Calculated properties

Q: What does a mean-field microkinetic model on r²SCAN+rVV10//rev-vdW-DF2 (worse than guessing on published processes) give for thermal ALD of TiSi2 on Si/Ti-terminated C54-TiSi2(131) (axes a < b < c) from Ti(CH3)2Cp2, then SiH2I2 (doses: 10 Pa for 2 s then 100 Pa for 10 s, with 5 s purges) (remark: this model missed its lab check; the model has no sink for the precursor's carbon, so any that stays limits growth; saturation is unsure, as dense layers rebuild the surface; no growth of TiSi2, with solid C favoured; that may be false, as this functional puts deposition too far uphill; not yet steady)?
A: The net Si loading per cycle at T = 300 °C is 0.00 atoms/nm² and the net Ti loading per cycle at T = 300 °C is 0.00 atoms/nm².

Task: estimate the HSE06 on r²SCAN+rVV10 geometries result for the antipolar Pbca phase of ZrO<sub>2</sub> with Al and W substituted on 12.5% and 6.25% of the cation sites, respectively (zero external stress, random alloy modelled by one Zr<sub>26</sub>Al<sub>4</sub>W<sub>2</sub>O<sub>64</sub> SQS) (remark: not checked against measurements).
Answer: theoretical E<sub>g</sub> (counting any defect levels) 3.49 eV

Task: estimate the DFT (PBEsol) result for the band of the O-H stretch of hydrogen-bonded OH bonded to three Mg (the lower in wavenumber of 2 such; one mode per cell) at the reacting site after the step O-H* + Hf(NMe2)4 → O-Hf(NMe2)3* + HNMe2 on hydroxylated MgO(111), with 13.1 bridging OH per nm² (0.9 nm² cell) (remark: such values missed their lab check in r2SCAN+rVV10; the product may have lower forms).
Answer: harmonic frequency 3194 cm⁻¹

Task: estimate the RPBE ΔSCF on r²SCAN+rVV10 geometries result for a surface W atom (bonded to 10 W, and to O and C of the adsorbate; level with the adsorbate-free surface's top heavy atom; one of 2 alike) beside reacted COS (split into CO (on W) and S (on W)) on bare W(110) (coverage 0.88 per nm²) (remark: its lab check passed, but had no case like this; other products may be lower).
Answer: W 4f7/2 BE (vs. E<sub>F</sub>, one-point calibration to experiment) 31.31 eV and W 4f7/2 CLS relative to the substrate component -0.08 eV

Q: What does transition-state theory on RPBE//r²SCAN+rVV10 give for the ligand transfer F* + SiBr4 → Br* + SiFBr3, which hands Br to a top Al atom (originally bonded to 5 F) on α-AlF3(01-12) at its fivefold site (1.92 nm² cell) (remark: r2SCAN+rVV10 missed its lab check on barriers)?
A: The log10 of the pseudo-first-order rate constant in s⁻¹ per free site, from the gas at 1 Torr and 150 °C is -15.9, the log10 of the pseudo-first-order rate constant in s⁻¹ per free site, from the gas at 1 Torr and 250 °C is -12.9 and the log10 of the pseudo-first-order rate constant in s⁻¹ per free site, from the gas at 1 Torr and 350 °C is -10.8.

Q: What does r²SCAN+rVV10 give for the band of the Si-O stretch of OH bonded to Si (mixed with the motion of the slab's own bonds; the lower in wavenumber of 2 such; one mode per cell) at the reacting site before the step O-HfCl3* + H2O2 → O-HfCl2(OOH)* + HCl (earlier: HfCl4 binds at O-H and loses Cl as HCl) on hydroxylated α-cristobalite SiO<sub>2</sub>(101) (single silanols, 4.9 OH/nm²) (cell area 1.6 nm²)?
A: The bond length averaged over the stretching bonds is 1.634 Å, the bond-projected interatomic force constant in Cartesian coordinates is 25.3 eV/Å² and the proportion of the band due to the named motion is 73 %.

Task: estimate the r²SCAN+rVV10 result for SiH<sub>2</sub>Cl<sub>2</sub> adsorbate on a hydroxylated monoclinic ZrO<sub>2</sub>(001) surface with a bridging OH coverage of 7.5 per nm² (adsorbed without dissociation, 0.93/nm²) (remark: partly dissociated, with a bond stretched by over 18%).
Answer: Bader charge on the adsorbate (net, positive for electron loss) 0.09 e and shift in the local vacuum level above the surface upon adsorption 0.36 eV

Q: What does r²SCAN+rVV10 give for Pt(MeCp)Me3 adsorbed on GaN(0001), with NH2 on three in four of the top Ga atoms and NH3 on the rest (adsorbed without dissociation, 0.95/nm²) (remark: the slab has an unscreened polarization field)?
A: The minimum non-bonding separation of adsorbate H from surface N is 2.58 Å and the largest change in Pt-C bond length on adsorption is -0.016 Å.